Simulation summary

NaAuF2 [R-3m]; GGA-PBEsol; maximum zone-centre phonon frequency ω_max of the modelled cell 495.0 cm-1
Ba3As2 [P-3m1, #164]; GGA-PBEsol; maximum zone-centre phonon frequency ω_max of the modelled cell 134.0 cm-1
Co2PdAl3 [P-3m1, #164]; EAM (force field); maximum zone-centre phonon frequency ω_max of the modelled cell 295.6 cm-1; ΔE_mix vs. Pm-3m PdAl and Pm-3m CoAl 22.84 meV per atom
CaClAt [P4/nmm, #129]; PET-MAD-S 1.6+D3(BJ) (machine-learned potential); maximum zone-centre phonon frequency ω_max of the modelled cell 239.8 cm-1
CuAgHgSnSe4 [I-4, #82]; r²SCAN; maximum zone-centre phonon frequency ω_max of the modelled cell 224.0 cm-1; ΔE_mix vs. I-42m Cu2HgSnSe4 and I-42m Ag2HgSnSe4 -2.237 meV per atom
Ba2SrO3 [Cmcm, #63]; r²SCAN+D3(BJ); maximum zone-centre phonon frequency ω_max of the modelled cell 455.6 cm-1; ΔE_mix vs. P63/mmc BaO and P63/mmc SrO 17.10 meV per atom
K4NaAg3O4 [I-42m, #121]; r²SCAN; maximum zone-centre phonon frequency ω_max of the modelled cell 336.4 cm-1
LaCl [C2/m, #12]; r²SCAN+D3(BJ) (remark: doubtful: this method may have relaxed the cell to another structure than the given one); maximum zone-centre phonon frequency ω_max of the modelled cell 242.1 cm-1